First-principles data

With DFT-PBEsol, we obtain for the antipolar Pbca polymorph of HfO$_2$ containing 3.12% aluminum in its cation sublattice and 1.56% fluorine in its anion sublattice (fully relaxed Hf$_{31}$AlO$_{63}$F supercell, one special quasi-random structure) (remark: not checked against measurements) a shortest edge of the pseudocubic cell of 4.984 Å, a middle edge of the pseudocubic cell of 5.040 Å and a longest edge of the pseudocubic cell of 5.210 Å. With DFT (LDA), we obtain for the antipolar Pbca polymorph of ZrO$_2$ containing 3.12% aluminum in its cation sublattice and 1.56% fluorine in its anion sublattice (fully relaxed Zr$_{31}$AlO$_{63}$F supercell, one special quasi-random structure) (remark: not checked against measurements) a shortest edge of the pseudocubic cell of 4.979 Å, a middle edge of the pseudocubic cell of 5.025 Å and a longest edge of the pseudocubic cell of 5.202 Å.